First-principles data

Crystal, Symmetry, Case, Method, Remark, Quadrupole coupling eQVzz/h of ⁵¹V [MHz], Field-gradient asymmetry η
4H-SiC, P63mc, "Be on Si's site next to vanadium (V, which isn't a vacancy) on Si's site, 4H polytype, charge 0, spin 1/2, on the hexagonal site of Si and the quasi-cubic site of Si, about C1 symmetry, nucleus: V with 4 C at 1.85 to 1.97 Å, part of the defect, 4.45 Å from the atom with the most spin", HSE, not checked against measurements, -3.64, 0.65